transition-state theory on optB88-vdW//r2SCAN+rVV10 (no better than guessing on published processes) run on adsorbate-free Cu(111) paired with beta-Si3N4(0001) having 6.0 OH and 6.0 NH per square nanometre, initial uptake of trichloro(cyclopentadienyl)hafnium with no inhibitor, precursor at 10 Pa (remark: r2SCAN+rVV10 missed its lab check on sticking probabilities; first steps on ideal surfaces, not a film's selectivity; the limits are for a further step that takes 1 s or no time; the slab has a lower form; this approach missed its lab check on selectivity) finished: lower limit of log10(uptake rate on Cu(111) / uptake rate on hydroxylated Si3N4) at 150 °C = -5.6, lower limit of log10(uptake rate on Cu(111) / uptake rate on hydroxylated Si3N4) at 250 °C = -6.8, lower limit of log10(uptake rate on Cu(111) / uptake rate on hydroxylated Si3N4) at 350 °C = -7.6, upper limit of log10 of the uptake rate on Cu(111) over that on hydroxylated Si3N4 at 150 °C = 3.3, upper limit of log10 of the uptake rate on Cu(111) over that on hydroxylated Si3N4 at 250 °C = 3.6, upper limit of log10 of the uptake rate on Cu(111) over that on hydroxylated Si3N4 at 350 °C = 3.3
r2SCAN+rVV10 run on (0001) surface of β-Si3N4 with 6.0 OH and 6.0 NH groups per square nanometre, reaction C4H12NSi* + H2O → C4H13NOSi + H* at a full inhibitor layer of bis(dimethylamino)dimethylsilane (bound by SiMe2(NMe2)2 + H* → SiC4H12N* + C2H7N; 2.0 per nm²), 1.50 nm² cell (remark: the slab has a lower form) finished: q_Bader of the reacting N atom at the transition state = -1.90 e, q_Bader of the reacting Si atom at the transition state = 3.14 e
rev-vdW-DF2 on r2SCAN+rVV10 geometries run on amorphous Si4O5N2, one H2 molecule, at one cell's lowest site, centred 2.83 Å from the nearest atom of the undisturbed glass, closest contact H to O 2.67 Å (remark: not checked against measurements; a learned potential made the glass) finished: solution energy E_sol (gas-phase reference, negative = bound) = -0.11 eV
PBE0-D3(BJ) run on gas-phase reaction Si(NMe2)(OMe)3 → SiH(OMe)3 + MeN=CH2 (remark: not checked against measurements) finished: reaction enthalpy change, ΔH_rxn (298 K) = 176.2 kJ/mol, reaction entropy ΔSr (298 K, 1 bar) = 177 J/(mol K)
ωB97M-V//ωB97X-D3(BJ) run on the reactant complex of the gas-phase oxidative addition Ir(acac)(CO) + N2H4 → Ir(acac)(NH2)2(CO), singlet; acac: acetylacetonate (remark: not checked against measurements) finished: enthalpy change from the free reactants at 298 K = -206.0 kJ/mol
r2SCAN+rVV10 run on unfunctionalized a-InGaZnO4, reaction AlMe3 → AlMe2* + Me* (dissociative adsorption), 1.16 nm² cell (remark: one patch of a glass that a learned potential made) finished: calculated band gap of the thin slab before the reaction step (surface states included) = 1.92 eV, calculated band gap of the thin slab with adsorbed products (surface states included) = 1.49 eV
optB88-vdW//rev-vdW-DF2 run on cyclo-CH2CH2CH2CH2CH2CH2CH2CH2 adsorption structure on Rh(111) (remark: the same calculation in rev-vdW-DF2 missed its lab check) finished: adsorbate binding energy (negative = attractive) = -0.99 eV, E_form using CH4 gas and H2 gas as references = 4.47 eV
dielectric-dependent range-separated hybrid r2SCAN run on Nb on Mo's site in free-standing monolayer 2H-MoS2 (remark: such values missed their lab check) finished: E(+/0) - E_VBM = 0.13 eV, donor ionization energy (+/0) = 2.62 eV, defect level ε(+1/0) with respect to the vacuum level = -6.53 eV, acceptor ionization energy (0/−) = 0.96 eV, E_CBM - E(0/−) = 1.80 eV, defect level ε(0/-1) with respect to the vacuum level = -5.70 eV
r2SCAN + Boltzmann transport with a constant mean free path run on L12 Pt3Ag (Pm-3m), r2SCAN structure (remark: this method missed its lab check) finished: low-field ordinary Hall constant at 295 K (positive if hole-like) = -0.822 ×10⁻¹⁰ m³/C
B3LYP-D4/C-PCM run on the second transition state in the aqueous cleavage of the Si-O bond of Si(CH2SiH3)(OH)2-OSiH3 (a cluster model of a low-k film or a silane's monolayer) by HF, 3 further explicit waters, etchant at 1 mol/L, associative path; at this point: H transfer finished: Si–O_LG distance (LG: leaving group) = 1.877 Å, magnitude of the imaginary wavenumber = 557 cm^-1
r2SCAN run on W adatom on W(110) (bcc), ideal cut (remark: not checked against measurements) finished: bulk-referenced formation energy = 1.31 eV
scalar-relativistic LDA run on an isolated pair of neutral Mn and Pt atoms, lowest electronic state found, head-on collision, by centre-of-mass energy (remark: not checked against measurements; lacks spin-orbit coupling, which matters here) finished: closest-approach distance at 1 eV = 1.650 Å, closest-approach distance at 3 eV = 1.598 Å, closest-approach distance at 10 eV = 1.477 Å, closest-approach distance at 30 eV = 1.295 Å, closest-approach distance at 100 eV = 1.068 Å
a collision-limit estimate on CCSD(T)//PBE0-D3(BJ) run on gas-phase reaction TiBr3 → TiBr2 + Br (remark: not checked against measurements) finished: maximum possible log10 k∞ at 200 °C, k∞ in s⁻¹ = -24.3, maximum possible log10 k∞ at 300 °C, k∞ in s⁻¹ = -17.1, maximum possible log10 k∞ at 400 °C, k∞ in s⁻¹ = -12.1
LAK on r2SCAN geometries run on amorphous In-Zn oxide (In:Zn = 1:1), H atom (neighbours Zn at 1.66 Å (which has 3 O), In at 1.88 Å (5 O); nearest O at 2.62 and 2.81 Å) at interstitial H (charge -1; as H on metal; nearest metals Zn at 1.7 Å, In at 1.9 Å, Zn at 2.5 Å, Zn at 3.2 Å and In at 3.3 Å) (remark: such values missed their lab check, which had only other elements; a learned potential made the glass; usually not the lowest form at this charge) finished: ²H quadrupole coupling constant C_Q = 0.068 MHz, EFG asymmetry parameter η = 0.21
ωB97X-D3(BJ) run on gas-phase silylation reaction Ni(CH2CHCH2)2 + SiH4 → Ni(CH2CHCH2)(SiH3) + CH3CHCH2 finished: length of the newly formed Ni–Si bond in the first product = 2.24 Å, Mayer's bond order for the new nickel-silicon bond in the first-listed product = 0.82, Hirshfeld partial charge on the Ni atom of the first product = 0.12 e, H–C internuclear separation for the new bond in the second-listed product = 1.10 Å, Mayer bond order of the new H-C bond in the second product = 0.96
r2SCAN + harmonic transition-state theory run on Ru (elemental ruthenium) (P6_3/mmc), interstitial fluorine (F_i) diffusion, in the fastest direction, along [001], under 1 bar of F2, as if the solution stayed dilute and no compound formed (remark: not checked against measurements; reaching this path from the most stable site may cost more) finished: log10 P (permeability in atoms/m/s, T = 100 °C) = -32.6, log10 P (permeability in atoms/m/s, T = 400 °C) = -10.2, log10 P (permeability in atoms/m/s, T = 800 °C) = 0.3